{"formula": "amorphous InGaZnO4 with 6.9 OH per nm²", "case": "surface O atom (bonded to Ga, and to Zr of the adsorbate; 0.3 Å below the adsorbate-free surface's top heavy atom) beside the adsorbed product of the step O-H* + O-Zr(C5H5)(NMe2)2* → (O)2Zr(C5H5)(NMe2)* + HNMe2 (earlier: ZrCp(NMe2)3 binds at O-H and loses NMe2 as HNMe2), coverage 0.86 per nm²", "xc": "r²SCAN+rVV10", "remark": "one small patch, and a learned potential made the glass; the surface is metastable, as it has a lower form; the product may have lower forms", "O-Ga bond distance [Å]": 1.92, "bond length between surface O and adsorbate Zr [Å]": 1.88}